DFT results

Compound	Symmetry	Case	Method	Remark	Result
silicon dioxide	C2/m, monoclinic	N-on-O substitution (site 2 of 8), substitution level 1/24	r2SCAN+D4	-	total spin magnetic moment of the cell 1 μB; maximum local spin moment 0.608 μB
copper germanate	-	neutral vacant Cu site in a sheet, cell size N_atoms = 30	DFT (r2SCAN)	not the ground state	total spin magnetic moment of the cell 3 μB; maximum local spin moment 0.655 μB
Ba3Sn2O7	I4/mmm	Bi substituting for Sn, 1 in 4	MS1	doubtful	total spin magnetic moment of the cell 0.374 μB; maximum local spin moment 0.080 μB
ZnVSrF6	P312, trigonal	neutral vacant F site, cell size N_atoms = 27	BLYP	-	total spin magnetic moment of the cell 8 μB; maximum local spin moment 2.518 μB
pyrochlore indium germanate	-	Rh-on-In substitution, substitution level 1/8	AM05	-	total spin magnetic moment of the cell 2 μB; maximum local spin moment 1.094 μB
FeLa2LiO6	R-3, rhombohedral	Ca-on-La substitution, substitution level 1/8	DFT (PBEsol)	not the ground state	total spin magnetic moment of the cell 13 μB; maximum local spin moment 2.203 μB
Li5ReO6	C2/m	Ni substituting for Li (site 1 of 3), 1 in 20	DFT (r2SCAN)	-	total spin magnetic moment of the cell 1 μB; maximum local spin moment 1.620 μB
WMnCa2O6	P21/c, monoclinic	neutral interstitial O, cell size N_atoms = 40	DFT (PBEsol)	not the ground state	total spin magnetic moment of the cell 18 μB; maximum local spin moment 4.074 μB
MnCaBaTe3	Cmcm, orthorhombic	neutral Mn antisite on the Te site (6-fold site), cell size N_atoms = 36	r2SCAN+rVV10	not the ground state	total spin magnetic moment of the cell 33 μB; maximum local spin moment 4.443 μB
CoRb5TeO2	P4/mmm, tetragonal	Ba-on-Rb substitution (10-fold site), substitution level 1/20	DFT (r2SCAN)	doubtful: the moment doesn't fit the electron count, so bands are partly filled on this k-mesh	total spin magnetic moment of the cell 8.5 μB; maximum local spin moment 1.786 μB
Ta3VN4	P-6m2	neutral Ta vacancy (site 2 of 2), 32-atom cell	DFT (r2SCAN)	doubtful	total spin magnetic moment of the cell 0.189 μB; maximum local spin moment 0.037 μB
CuK6Si2O8	P-1, triclinic	S-on-O substitution (site 3 of 4), with 4.17% sulfur	PBEsol+U+D3(BJ)	-	total spin magnetic moment of the cell 3 μB; maximum local spin moment 0.562 μB
FeRbS2	C2/m, monoclinic	Cl-on-S substitution (2-fold site), substitution level 1/20	DFT (PBEsol)	doubtful	total spin magnetic moment of the cell 0.006 μB; maximum local spin moment 2.447 μB
AgMnSe2	P-3m1	neutral Mn-on-Ag antisite, 36-atom cell	hybrid DFT (HSE06)	-	total spin magnetic moment of the cell 42 μB; maximum local spin moment 4.662 μB
Nb2TaK3O9	Pm, monoclinic	neutral vacant O site (site 7 of 9), cell size N_atoms = 30	DFT (PBEsol)	doubtful: the moment doesn't fit the electron count, so bands are partly filled on this k-mesh	total spin magnetic moment of the cell 0.511 μB; maximum local spin moment 0.070 μB
cubic perovskite potassium nickel trifluoride	-	neutral vacant Ni site, cell size N_atoms = 40	TPSS	-	total spin magnetic moment of the cell 0.001 μB; maximum local spin moment 1.616 μB
AcLiSbH	P3m1, trigonal	neutral vacant Ac site, cell size N_atoms = 32	DFT (LDA)	doubtful	total spin magnetic moment of the cell 0.003 μB; maximum local spin moment 0.000 μB
Al2Ca2Se5	P-3m1, trigonal	neutral vacant Se site (6-fold site), cell size N_atoms = 36	PBEsol0	doubtful	total spin magnetic moment of the cell 0.500 μB; maximum local spin moment 0.010 μB
pseudobrookite magnesium dititanate	-	Sb-on-Ti substitution, substitution level 1/12	DFT (r2SCAN)	-	total spin magnetic moment of the cell 1 μB; maximum local spin moment 0.161 μB
tetragonal strontium titanium oxide	I4/mcm, tetragonal	Ir-on-Sr substitution, substitution level 1/8	N12	-	total spin magnetic moment of the cell 3.001 μB; maximum local spin moment 2.180 μB
spinel GeCu2O4	-	Nb-on-Cu substitution, substitution level 1/8	DFT (PBEsol)	doubtful: it relaxed to a cell whose proportions differ from the given one's by over 8%	total spin magnetic moment of the cell 0.355 μB; maximum local spin moment 0.555 μB
Pt2SSe3	-	In substituting for Pt (next to 6 Se) in a sheet, 1 in 12	DFT (PBEsol)	-	total spin magnetic moment of the cell 0.914 μB; maximum local spin moment 0.097 μB
tribarium silicate	I4/mcm, tetragonal	Mn-on-Si substitution, substitution level 1/4	optPBE-vdW	-	total spin magnetic moment of the cell 3.001 μB; maximum local spin moment 2.405 μB
scheelite-type scandium vanadate	-	Ru-on-Sc substitution, substitution level 1/10	r2SCAN+D3(BJ)-ATM	-	total spin magnetic moment of the cell 1 μB; maximum local spin moment 0.733 μB
RbSO4F	P-1, triclinic	Cl-on-O substitution (site 4 of 4), substitution level 1/16	optPBE-vdW	-	total spin magnetic moment of the cell 1.001 μB; maximum local spin moment 0.440 μB
Ir3Fe	P4/mmm, tetragonal	Bi-on-Ir substitution (site 2 of 2), substitution level 1/24	hybrid DFT (HSE06)	doubtful	total spin magnetic moment of the cell 1.769 μB
monoclinic zirconium oxide	-	Gd-on-Zr substitution, substitution level 1/8	TM	-	total spin magnetic moment of the cell 6 μB; maximum local spin moment 6.694 μB
Sc2IrBiO8	Cmmm	neutral Ir-on-Sc antisite, 24-atom cell	BLYP	not the ground state; doubtful	total spin magnetic moment of the cell 0.157 μB; maximum local spin moment 0.130 μB
zircon-type lutetium orthovanadate	-	Cd-on-vanadium substitution, substitution level 1/6	DFT (PBEsol)	doubtful: the moment doesn't fit the electron count, so bands are partly filled on this k-mesh	total spin magnetic moment of the cell 1.667 μB; maximum local spin moment 0.285 μB
Al2SiO5	Pnnm, orthorhombic	As-on-Si substitution, substitution level 1/4	PBEsol+U	-	total spin magnetic moment of the cell 1 μB; maximum local spin moment 0.229 μB
AgNCO	P21/m, monoclinic	Sn-on-N substitution, substitution level 1/8	DFT (r2SCAN)	-	total spin magnetic moment of the cell 1 μB; maximum local spin moment 0.101 μB
Cd5Mg3Te8	Pm, monoclinic	neutral vacant Mg site (site 3 of 3), cell size N_atoms = 32	DFT (PBEsol)	doubtful	total spin magnetic moment of the cell 0.355 μB; maximum local spin moment 0.059 μB